Computed values

With PBE+D2, we obtain for a (10-10) film of Ru (about 9 Å thick) a computed bandgap energy of 0.0 eV.
With revPBE, we obtain for a (001) surface slab of NiZr (approximately 8 Å thick) a computed bandgap energy of 0.0 eV.
With HSE06@PBE, we obtain for SnCs$_4$GeCl$_{12}$ [R$\bar{3}$m, #166] a computed bandgap energy of 3.7 eV.
In experiments on bulk In0.5Ga0.5P (alloy, F-43m), the band gap is 1.85 eV (direct). With GLLB-SC, we obtain for an ordered In$_{0.5}$Ga$_{0.5}$P(11$\bar{2}$0) slab [P3m1, #156] (4.0 Å slab) a computed bandgap energy of 3.4 eV.
Calculations on a tetragonal diplatinum silicide(1 0 0) slab (11.8 Å slab) with PW91 yield a computed bandgap energy of 0.0 eV.
With PW91, we obtain for a (010) film of TaWMo (about 14 Å thick (on the ordered crystal's own axes), with Re for the outermost Mo) a computed bandgap energy of 0.0 eV.
Calculations on a VNbO$_5$(0 1 0) slab [Cm, #8] (9.3 Å slab) with hybrid DFT (HSE06) yield a computed bandgap energy of 3.1 eV.
Calculations on a two-dimensional structure of WTaSe$_4$ [Pmmn, #59] (2-layer slab) with AM05 yield a computed bandgap energy of 0.0 eV.
In the lab, bulk GeO2 (rutile, P42/mnm) shows a band gap of 4.68 eV. With DFT (LDA), we obtain for a germanium(IV) oxide(0 0 1) slab [P4$_3$2$_1$2, #96] (9.1 Å slab) a computed bandgap energy of 1.8 eV.
With HSE06@PBE, we obtain for WMo$_3$Se$_2$Te$_6$ [Pmm2, #25] a computed bandgap energy of 1.1 eV.
Measurements on bulk PbSe (rocksalt, Fm-3m) find a band gap of 0.26 eV (direct). Calculations on a two-dimensional structure of lead monoselenide [Cmcm, #63] (4-layer slab) with PBE0@PBE yield a computed bandgap energy of 2.0 eV.
Calculations on a GaIn$_2$Sb$_2$As(0 1 0) slab [Cm, #8] (6.7 Å slab) with DFT (PBE) yield a computed bandgap energy of 0.4 eV.